DFT results

- CuPdSe2Cl (Pnma): r2SCAN+rVV10 signed distance to the hull of all other phases (positive above) 8 meV atom⁻¹
- TcGa2Sn (P21/c, #14): r2SCAN+rVV10 signed distance to the hull of all other phases (positive above) -2 meV atom⁻¹
- AlAsTe (Pnma, #62): r2SCAN+rVV10 signed distance to the hull of all other phases (positive above) 73 meV atom⁻¹
- LiGaAs (P-3m1, #164): r2SCAN signed distance to the hull of all other phases (positive above) 43 meV atom⁻¹
- Y2Au2Sn (P42/mnm, #136): r2SCAN (remark: with spin-orbit coupling) signed distance to the hull of all other phases (positive above) 46 meV atom⁻¹
- mercury(II) metavanadate (C2/m, #12): r2SCAN+D4 signed distance to the hull of all other phases (positive above) -14 meV atom⁻¹
- Sr4Au2BiSb (P4/mmm, #123): r2SCAN+rVV10 (remark: with spin-orbit coupling) signed distance to the hull of all other phases (positive above) 31 meV atom⁻¹
- Li4Ag2Te3 (P-3m1, #164): r2SCAN+D4 signed distance to the hull of all other phases (positive above) 19 meV atom⁻¹
- ZrNb5InSb (Pmm2, #25): r2SCAN+rVV10 signed distance to the hull of all other phases (positive above) 92 meV atom⁻¹, total DOS at the Fermi energy 1.24 per eV per atom
- silver niobate (Pmc21, #26): r2SCAN signed distance to the hull of all other phases (positive above) 15 meV atom⁻¹
- lanthanum nitride (I4mm, #107): r2SCAN signed distance to the hull of all other phases (positive above) -201 meV atom⁻¹
- Pd5CuHg3 (C2/m, #12): r2SCAN signed distance to the hull of all other phases (positive above) 12 meV atom⁻¹, total DOS at the Fermi energy 0.27 per eV per atom
- BeAl2C2 (R3m, #160): r2SCAN signed distance to the hull of all other phases (positive above) 47 meV atom⁻¹
- Mo5N4 (R-3m, #166): r2SCAN signed distance to the hull of all other phases (positive above) 22 meV atom⁻¹, total DOS at the Fermi energy 0.44 per eV per atom
- ordered Ge0.125Si0.875C (Pmm2, #25): r2SCAN signed distance to the hull of all other phases (positive above) 51 meV atom⁻¹
- Pd3SnO8 (P21/c, #14): r2SCAN signed distance to the hull of all other phases (positive above) 21 meV atom⁻¹
- CaSnN2 (Fd-3m, #227): r2SCAN signed distance to the hull of all other phases (positive above) 6 meV atom⁻¹
- Au5Si3 (C2, #5): r2SCAN (remark: with spin-orbit coupling) signed distance to the hull of all other phases (positive above) 61 meV atom⁻¹
- La5AuTe4 (I4/mmm): r2SCAN signed distance to the hull of all other phases (positive above) 30 meV atom⁻¹, total DOS at the Fermi energy 0.78 per eV per atom
- PbAl2O4 (Ama2): r2SCAN (remark: with spin-orbit coupling) signed distance to the hull of all other phases (positive above) 31 meV atom⁻¹
- Li3Mn3Sn2 (Cmmm, #65): r2SCAN signed distance to the hull of all other phases (positive above) 63 meV atom⁻¹, total DOS at the Fermi energy 0.21 per eV per atom
- Ti4C3 (Cmmm, #65): r2SCAN signed distance to the hull of all other phases (positive above) 38 meV atom⁻¹, total DOS at the Fermi energy 0.44 per eV per atom
- SnMo4Tc2Se8 (P-1, #2): r2SCAN+rVV10 signed distance to the hull of all other phases (positive above) -10 meV atom⁻¹
- TbB3O6 (Ibam): r2SCAN signed distance to the hull of all other phases (positive above) 27 meV atom⁻¹
- Y2HPO2 (Cmcm): r2SCAN+D4 signed distance to the hull of all other phases (positive above) 45 meV atom⁻¹
- CsAg4InSnAs4Se12 (I-4): r2SCAN+rVV10 signed distance to the hull of all other phases (positive above) 18 meV atom⁻¹
- DySb3Se6 (P21/m, #11): r2SCAN+rVV10 signed distance to the hull of all other phases (positive above) 20 meV atom⁻¹
- Y3CO (C2/m, #12): r2SCAN signed distance to the hull of all other phases (positive above) 21 meV atom⁻¹, crystal binding energy relative to isolated atoms 6.11 eV per atom, total DOS at the Fermi energy 0.39 per eV per atom
- Li2SrPbV2O8 (Pc, #7): r2SCAN signed distance to the hull of all other phases (positive above) 15 meV atom⁻¹
- RhGa6 (C2/c, #15): r2SCAN signed distance to the hull of all other phases (positive above) 41 meV atom⁻¹, total DOS at the Fermi energy 0.27 per eV per atom
- ThOsSb3 (Pbcm, #57): r2SCAN (remark: with spin-orbit coupling) signed distance to the hull of all other phases (positive above) 87 meV atom⁻¹
- YScSe2 (R-3m, #166): PBEsol signed distance to the hull of all other phases (positive above) 29 meV atom⁻¹